First-principles data

DFT-HSE06 run on monoclinic HfO2 in P21/c, interstitial N, net spin 1 μB at charge +2 and 0 μB at charge +1 (remark: the host also self-traps holes; such energies were too low in their lab check) finished: vertical emission energy for radiative capture of a hole by the defect in charge state +1 = 0.20 eV, vertical absorption energy for exciting a valence band electron to the defect at charge +2 = 4.08 eV